Simulation summary

## the gas-phase protolysis NbF5 + HCOOH → Nb(HCOO)F4 + HF
ωB97X-D3(BJ) results
Nb–F interatomic distance for the bond that reacts in the first reactant: 1.87 Å
first-reactant Mayer bond order for the Nb–F bond that undergoes reaction: 0.93
Hirshfeld atomic charge on niobium in reactant 1: 1.16 e
reacting H-O bond distance in reactant 2: 0.97 Å
Mayer bond order of the reacting H-O bond in the second reactant: 0.95

## SiCl3N(CH3)2* → SiCl2N(CH3)2* + Cl* on Co/Si-terminated CoSi(100)
r2SCAN+rVV10//rev-vdW-DF2 results
remark: the same calculation in rev-vdW-DF2 missed its lab check; DFT didn't follow the whole path; the slab's lower magnetic state isn't used
saddle-point energy with respect to the gaseous reactant: -0.91 eV

## removal of one fluorine atom from an isolated SnF3Br molecule to leave SnF2Br
CCSD(T)//ωB97X-D3(BJ) results
remark: not checked against measurements
bond cleavage energy at 0 K: 4.68 eV

## amorphous 1:3:6 indium-gallium-zinc oxide, O atom (bonded to 1 Ga and 3 Zn; 3.02 Å from the defect) at an O vacancy (charge 0; the missing O was bonded to 4 Zn; nearest metals Zn at 1.6 Å, Zn at 1.7 Å, Zn at 1.8 Å, Zn at 1.9 Å and Zn at 2.7 Å)
HSE06 on r2SCAN geometries results
remark: such values missed their lab check; a learned potential made the glass
oxygen-17 quadrupolar coupling C_Q: 2.92 MHz

## hcp Zr, structure optimized with r2SCAN
PBEsol results
Sharvin conductance per unit area through the (0001) plane: 0.644 ×10¹⁵ S/m²
Sharvin conductance per unit area through the (10-10) plane: 0.505 ×10¹⁵ S/m²
Sharvin conductance per unit area through the (11-20) plane: 0.517 ×10¹⁵ S/m²
Sharvin conductance per unit area through the (10-11) plane: 0.543 ×10¹⁵ S/m²

## HfZrO4 [Pc], complex of Al substituting for Hf and an O vacancy defect, polar orthorhombic phase, Hf and Zr in alternate (001) planes, charge +2, spin 1/2, on the O site with 2 Hf and 2 Zr at a mean 2.19 Å, about C1 symmetry, nucleus: Hf with 7 O at 2.05 to 2.29 Å, 3.75 Å from the atom with the most spin
r2SCAN on HSE06 geometries results
Voronoi spin population of the atom: -0.001 electrons

## MoCl5 adsorbed on β-Si3N4(0001) with 6.0 F and 6.0 NH per nm², coverage 0.67 per nm², intact
RPBE-D3//r2SCAN+rVV10 results
remark: not checked against measurements
energy of adsorption, negative when adsorption is favorable: -0.49 eV

## isolated neutral Kr–In atom pair, lowest electronic state identified
scalar-relativistic r2SCAN results
highest occupied molecular orbital energy at a separation of 2.2 Å: -2.66 eV
highest occupied molecular orbital energy at a separation of 2.4 Å: -2.72 eV
highest occupied molecular orbital energy at a separation of 2.6 Å: -2.78 eV
highest occupied molecular orbital energy at a separation of 2.8 Å: -2.84 eV
highest occupied molecular orbital energy at a separation of 3 Å: -2.90 eV
highest occupied molecular orbital energy at a separation of 3.25 Å: -2.95 eV